Computed values

According to DFT (r2SCAN), the N_P-O_P complex in InP (indium monophosphide) (charge -1, atom: In with 1 N at 2.34 Å, 2 P at 2.73 Å and 1 O at 2.91 Å, 2.3 Å from the defect) has a net Bader charge on In in the ground state of 0.63 e and a shift in the QTAIM atomic charge of In from its value in the defect-free crystal of -0.19 e. According to r²SCAN on r²SCAN+rVV10 geometries, a surface In atom (bonded to 2 As, and to 2 O of the adsorbate; 0.7 Å below the adsorbate-free surface's top heavy atom) beside intact adsorbed RuO4 on bare, unpassivated (110) In0.5Ga0.5As (0.69 nm⁻² coverage) (remark: the alloy is an ordered stand-in; a bond of the surface opens) has a net Bader charge of the indium atom in the ground state of 1.10 e and a q_Bader(In) with the core hole (hole charge included) of 1.29 e. At the r²SCAN on r²SCAN+rVV10 geometries level, a surface In atom (bonded to 5 O, and to O of the adsorbate; 1.4 Å below the adsorbate-free surface's top heavy atom; one of 2 alike) beside the adsorbed product of the step O-H* + Ti(OiPr)4 → O-Ti(OiPr)3* + iPrOH on (111) facet of In2O3 in the bixbyite structure, hydroxylated to 3.4 bridging OH per nm² (0.56 nm⁻² coverage) (remark: the product may have lower forms) shows a net Bader charge of the indium atom in the ground state of 1.94 e, a q_Bader(In) with the core hole (hole charge included) of 2.37 e and a difference between the highest and lowest initial-state In 3d5/2 shifts of like atoms of 0.11 eV. At the DFT (r2SCAN) level, the In_Zn-Li_Zn complex in ZnO (zinc monoxide) (charge 0, atom: In with 4 O at 2.02 to 2.10 Å, part of the defect) shows a net Bader charge on In in the ground state of 1.80 e. At the DFT (r2SCAN) level, decohesion at a (001) layer of indium atoms substituting for silicon in MoSi2 (moly disilicide) in I4/mmm (C11b structure with 2.44 In atoms per nm² (equivalently 1 per 4 2D primitive cells), neutral cell, separation between planes 1.33 Å apart, both faces terminated by Si, relaxed fracture surface with In on it) shows a Bader charge on In of 0.28 e, a nearest In–Mo separation of 3.224 Å and a height of indium relative to the outermost substrate atom of 1.03 Å. At the DFT (r2SCAN) level, an extra In atom in amorphous CaMgSi2O6 (charge +1, mean over cells) (remark: a learned potential made the glass) shows a Bader charge of In at the transition state of migration of 0.82 e, a transition-state total magnetic moment for migration of 0.0 μB, a NN distance of In (migration transition state, TS) of 2.23 Å and a strain energy of the glass at the transition state of migration of 2.72 eV. According to DFT (r2SCAN), the As_Ge-In_Ge complex in Ge (germanium) (at the measured lattice, charge 0, atom: In with 3 Ge at 2.55 to 2.56 Å and 1 As at 2.62 Å, part of the defect) has a net Bader charge on In in the ground state of 0.47 e. According to DFT (r2SCAN), In diffusing by the vacancy mechanism in TaC (tantalum(IV) carbide) in Fm-3m (on the C sublattice, in a pair with one C vacancy) has a Bader charge of In in the lowest-energy configuration of -0.57 e, a m_In, lowest-energy state of 0 μB, a relaxation volume in the lowest-energy state of 15.0 Å^3, a nearest indium-tantalum separation in the lowest-energy state of 2.51 Å and a nearest indium-carbon separation in the lowest-energy state of 3.10 Å. According to r²SCAN on r²SCAN+rVV10 geometries, an In atom (bonded to 3 C, and to O of the surface) of intact adsorbed InMe3 on MgO(111) after surface hydroxylation, with 13.1 OH/nm² in bridging positions (1.09 nm⁻² coverage) has a net Bader charge of the indium atom in the ground state of 1.31 e, a q_Bader(In) with the core hole (hole charge included) of 1.67 e and an increase in the adsorbate's Bader electron population with the core hole (an overestimate of the charge transfer) of 0.14. According to r²SCAN on r²SCAN+rVV10 geometries, an In atom (in CH3In; bonded to C, and to 3 Si and 3 Co of the surface) of reacted InMe3 (split into CH3In (on Co and Si), CH3 (on Co and Si) and CH3 (on Si)) on pristine CoSi2(111) terminated by a complete Si–Co–Si triple layer (0.91 nm⁻² coverage) (remark: other products may be lower) has a net Bader charge of the indium atom in the ground state of 0.81 e, a q_Bader(In) with the core hole (hole charge included) of 0.78 e and an increase in the adsorbate's Bader electron population with the core hole (an overestimate of the charge transfer) of 1.04.